crystal; space group; case; method; remark; result
LiTiPtIn; F4̄3m; -; GGA-PBEsol; -; "harmonic average of the effective mass of holes over crystal directions 1.050 m₀; G_VRH 64.26 GPa; Young's modulus E in the Hill approximation 166.6 GPa; C11 182.9 GPa; C12 112.6 GPa"
VPb₂Br₆; C2/m; -; r²SCAN+rVV10; -; "harmonic average of the effective mass of holes over crystal directions 1.776 m₀; max. atomic spin moment m_s 2.688 μB"
PCl₃; P1̄; -; rVV10; doubtful; harmonic average of the effective mass of holes over crystal directions 1.552 m₀
Ag₃Au₃TaNbS₈; C222; -; GGA-PBEsol; -; "harmonic average of the effective mass of holes over crystal directions 0.578 m₀; G_VRH 17.36 GPa; Young's modulus E in the Hill approximation 44.72 GPa; maximum zone-centre phonon frequency ω_max of the modelled cell 385.4 cm^-1; ΔE_mix vs. P4̄m2 Ag₆TaNbS₈ and P4̄m2 Au₆TaNbS₈ 1.29 meV/atom; ν_H 0.288"
NaLiRb₂S₂; C2; -; PBEsol+D3(BJ); doubtful; harmonic average of the effective mass of holes over crystal directions 0.870 m₀
MgGeN2; P3m1; -; GLLB-SC; doubtful; harmonic average of the effective mass of holes over crystal directions 0.931 m₀
Rb₂HfBrI₅; I4mm; -; r²SCAN+SOC; -; harmonic average of the effective mass of holes over crystal directions 0.711 m₀
ScSb₃Se₄S₂; Pm; -; r²SCAN-L; -; harmonic average of the effective mass of holes over crystal directions 0.330 m₀
AgCuAsO₄; I4̄; -; r²SCAN-L; doubtful: the gap is so narrow that the bands may be inverted; harmonic average of the effective mass of holes over crystal directions 1.356 m₀
AuCuInGaTe3Se; P1; -; r²SCAN; doubtful: the gap is so narrow that the bands may be inverted; harmonic average of the effective mass of holes over crystal directions 0.128 m₀
BaMgS₂; Pmmn; -; r²SCAN+SOC; -; harmonic average of the effective mass of holes over crystal directions 0.632 m₀
SrSc2S2Se2; Cccm; -; GGA-PBEsol; -; "harmonic average of the effective mass of holes over crystal directions 1.332 m₀; maximum zone-centre phonon frequency ω_max of the modelled cell 375.0 cm^-1"
half-Heusler TaCoSn; -; -; DFT-LDA; -; "harmonic average of the effective mass of holes over crystal directions 1.191 m₀; G_VRH 97.70 GPa; Young's modulus E in the Hill approximation 250.9 GPa; C11 352.2 GPa; C12 114.3 GPa"
CsKNa₂Se₂; P4mm; -; MGGAC; -; harmonic average of the effective mass of holes over crystal directions 1.401 m₀
BaAs2Sb; C2/m; -; r²SCAN; -; harmonic average of the effective mass of holes over crystal directions 0.876 m₀
Al₂SnO₅; Cmcm; -; GGA-PBEsol; doubtful; harmonic average of the effective mass of holes over crystal directions 1.580 m₀
HgGaCl; P3m1; -; vdW-DF-cx; -; harmonic average of the effective mass of holes over crystal directions 0.499 m₀
AgAuAl₂O₄; P6̄m2; 1 + 1 superlattice; LAK; -; harmonic average of the effective mass of holes over crystal directions 0.596 m₀
K₂InF₅; P4/mmm; -; r²SCAN+D3(BJ)-ATM; doubtful; harmonic average of the effective mass of holes over crystal directions 3.536 m₀
Ba₃BeN₂O; P4/mmm; -; GGA-PBEsol; -; harmonic average of the effective mass of holes over crystal directions 0.821 m₀
MgVI₄; R3̄m; -; LDA (VWN); -; "harmonic average of the effective mass of holes over crystal directions 5.030 m₀; max. atomic spin moment m_s 2.697 μB"
K₂Cu₂SSe; Amm2; -; r²SCAN; doubtful; harmonic average of the effective mass of holes over crystal directions 0.576 m₀
SnCO₂Cl; C2/m; -; r²SCAN; -; harmonic average of the effective mass of holes over crystal directions 1.108 m₀
RbKNaP; P6₃mc; -; rSCAN; -; harmonic average of the effective mass of holes over crystal directions 1.100 m₀